| Formula | Case | Method | Remark | Height of the monolayer's topmost atom above that of the uncoated surface, excluding hydrogen atoms [Å] |
|---|---|---|---|---|
| clean Pd(111) single-crystal surface | ordered monolayer of the amine C12H27N (R-NH2 → RNH2*, R = dodecyl), 4.36 molecules per square nanometre, with 2 in the computational cell | rev-vdW-DF2 | this kind of calculation missed its lab check; r2SCAN+rVV10's magnetism here may be an artefact | 13.8 |
| clean Cu(110) single-crystal surface | ordered monolayer of the amine C18H39N (R-NH2 → RNH2*, R = octadecyl), 3.72 molecules per square nanometre, with 1 in the computational cell | rev-vdW-DF2 | this kind of calculation missed its lab check | 17.1 |
| H-passivated Ge(111) surface with one H per top-layer Ge | ordered monolayer of the alkyne C8H6 (Ge-H* + R-C≡CH → Ge-CH=CHR*, R = phenyl), 3.61 molecules per square nanometre, with 2 in the computational cell | rev-vdW-DF2 | this kind of calculation missed its lab check | 6.9 |
| bare W(110) | ordered monolayer of the phosphonic acid C11H23O3P (R-PO(OH)2 → RPO3H* + ½ H2, R = undec-10-enyl), 4.04 molecules per nm², 2 per cell | rev-vdW-DF2 | this kind of calculation missed its lab check | 13.2 |